DFT results

Zn substituting for one Cu atom in the first layer of the Cu(111) surface / rev-vdW-DF2 / signed vertical distance of Zn above the clean slab's top atoms: 0.17 Å / Zn displacement from the ideal lattice site: 0.17 Å / shortest d(Zn–Cu): 2.56 Å / partial charge on Zn from Bader analysis: 0.18 e / largest host-lattice atomic displacement u_max: 0.01 Å
substitutional Zn at the Mo site 2.4 Å below the Si-terminated (10-11) surface of hexagonal MoSi2 / rev-vdW-DF2 (remark: metastable, as a structure with a displaced host atom lies lower) / signed vertical distance of Zn above the clean slab's top atoms: -2.41 Å / Zn displacement from the ideal lattice site: 0.18 Å / shortest d(Zn–Si): 2.57 Å / shortest d(Zn–Mo): 3.00 Å / partial charge on Zn from Bader analysis: 0.18 e / largest host-lattice atomic displacement u_max: 0.39 Å
Zn in place of one Ni atom in the top plane of the ferromagnetic Ni(111) surface / rev-vdW-DF2 / signed vertical distance of Zn above the clean slab's top atoms: 0.25 Å / Zn displacement from the ideal lattice site: 0.25 Å / shortest d(Zn–Ni): 2.50 Å / partial charge on Zn from Bader analysis: 0.23 e / change in the slab's magnetic moment: -1.5 μB / largest host-lattice atomic displacement u_max: 0.02 Å
one Zn atom filling a single Pt vacancy 4.0 Å beneath the Si-terminated (011) facet of PtSi, axes b < a < c / rev-vdW-DF2 / signed vertical distance of Zn above the clean slab's top atoms: -3.79 Å / Zn displacement from the ideal lattice site: 0.24 Å / shortest d(Zn–Si): 2.50 Å / shortest d(Zn–Pt): 2.70 Å / partial charge on Zn from Bader analysis: 0.35 e / largest host-lattice atomic displacement u_max: 0.13 Å
Zn in place of one Nb atom 1.2 Å below the Si-terminated NbSi2(10-12) surface / rev-vdW-DF2 / signed vertical distance of Zn above the clean slab's top atoms: -0.63 Å / Zn displacement from the ideal lattice site: 0.61 Å / shortest d(Zn–Si): 2.69 Å / shortest d(Zn–Nb): 3.17 Å / partial charge on Zn from Bader analysis: 0.22 e / largest host-lattice atomic displacement u_max: 0.59 Å
Zn_Co in CoAl(110) (Al/Co-terminated, site depth 2.1 Å) / rev-vdW-DF2 / signed vertical distance of Zn above the clean slab's top atoms: -1.93 Å / Zn displacement from the ideal lattice site: 0.21 Å / shortest d(Zn–Al): 2.54 Å / shortest d(Zn–Co): 2.62 Å / partial charge on Zn from Bader analysis: -0.61 e / largest host-lattice atomic displacement u_max: 0.28 Å
Ir(100) with one Ir atom 3.8 Å below the surface replaced by Zn / rev-vdW-DF2 (remark: the real surface reconstructs, unlike this one) / signed vertical distance of Zn above the clean slab's top atoms: -3.78 Å / Zn displacement from the ideal lattice site: 0.01 Å / shortest d(Zn–Ir): 2.73 Å / partial charge on Zn from Bader analysis: 0.58 e / largest host-lattice atomic displacement u_max: 0.02 Å
Ru(10-10) with one Ru atom 3.0 Å below the surface replaced by Zn / rev-vdW-DF2 / signed vertical distance of Zn above the clean slab's top atoms: -3.04 Å / Zn displacement from the ideal lattice site: 0.04 Å / shortest d(Zn–Ru): 2.67 Å / partial charge on Zn from Bader analysis: 0.32 e / largest host-lattice atomic displacement u_max: 0.03 Å